First-principles data

Formula & Symmetry & System & lab value & Theory & Remark & Formation energy [eV per atom] \\
\hline
orthorhombic Ba$_{4}$AsCl$_{5}$ & Immm & - & - & MACE-MPA-0 (machine-learned potential) & - & -2.3 \\
tetragonal B$_{7}$N$_{5}$P$_{2}$ & I$\bar{4}$m2 & - & - & r2SCAN meta-GGA & - & -0.7 \\
rhombohedral Al$_{7}$P$_{2}$As$_{3}$N$_{2}$ & R3m & - & - & AM05 & doubtful: it includes the strain energy of another functional's geometry & -0.4 \\
Tl2CuNiCl6 & P-3m1 & - & - & DFT (PBEsol) & doubtful & -0.8 \\
LuTi2Ir2 & I4/mmm & - & - & GAM & doubtful: it includes the strain energy of another functional's geometry & -0.3 \\
Nb2IrGe2 & P4/mbm & - & - & vdW-DF2 & doubtful: it includes the strain energy of another functional's geometry & 0.0 \\
tetragonal MoTaV$_{4}$Zr$_{2}$Ge$_{4}$ & I4mm & - & - & N12 & - & -0.6 \\
cubic Pt$_{6}$Hf$_{2}$C & Fm$\bar{3}$m & - & - & DFT (PBEsol) & - & -0.5 \\
cubic PdAsSe & P2$_{1}$3 & - & - & rSCAN & doubtful: it includes the strain energy of another functional's geometry & -0.4 \\
monoclinic C$_{6}$H$_{8}$N$_{2}$O$_{4}$ & P2$_{1}$/c & - & - & HSE06+D3(BJ) & - & -0.5 \\
Sn3C4 & C2/m & - & - & TPSS & doubtful: it includes the strain energy of another functional's geometry & 0.9 \\
monoclinic NbScLu$_{2}$O$_{7}$ & Cm & - & - & MACE-MPA-0 (machine-learned potential) & - & -3.5 \\
cubic vanadium monoxide & F$\bar{4}$3m & - & VO (face-centred cubic, Fm-3m): formation enthalpy -431.8 kJ/mol (298 K) & revTPSS & not the ground state & -1.6 \\
C3H6O & P21/c & - & - & r2SCAN+D4 & - & -0.3 \\
trigonal CuNb$_{2}$CS$_{2}$ & P3m1 & - & - & LAK & - & -0.8 \\
orthorhombic VMo$_{3}$Se$_{8}$ & Imm2 & - & - & rev-vdW-DF2 & - & -0.7 \\
IrTl2PO8 & Cmmm & - & - & SCAN+rVV10 & - & -1.1 \\
pyrochlore V$_{2}$Lu$_{2}$O$_{7}$ & - & magnetic ordering: ferromagnetic & - & r2SCAN+rVV10 & doubtful: it includes the strain energy of another functional's geometry & -3.3 \\
orthorhombic RhIrMoW & Pmmm & - & - & rev-vdW-DF2 & - & -0.3 \\
trigonal HgSiSe & P3m1 & - & - & DFT-LDA & doubtful: it includes the strain energy of another functional's geometry & 0.0 \\
rhombohedral AlCo$_{4}$Mn$_{2}$Si & R$\bar{3}$m & - & - & HSE06 hybrid DFT & doubtful & -0.3 \\
orthorhombic Cu$_{6}$NbTi$_{5}$ & Immm & - & - & r2SCAN meta-GGA & - & -0.1 \\
tetragonal Pt$_{4}$TaCa$_{2}$Si$_{3}$ & P$\bar{4}$m2 & - & - & vdW-DF3-opt2 & - & -0.8 \\
ZrTiSe4 & C2 & - & - & r2SCAN+D3(BJ) & - & -1.4 \\